Simulation summary

a perfect crystal of fcc Ir (strained along the (331) normal at 0 K, transverse cell clamped, shear-free, in the smallest cell so no slip can occur) was studied in DFT (r2SCAN), where its mean lateral stress (at the highest normal stress, tension positive) equals 26.2 GPa.